Computed values

Calculations on KTl2GaI4 (space group P2/m) with r2SCAN+rVV10 yield a NN Ga–I separation of 3.34 Å, a NN K–I separation of 3.42 Å and a NN Tl–I separation of 3.45 Å.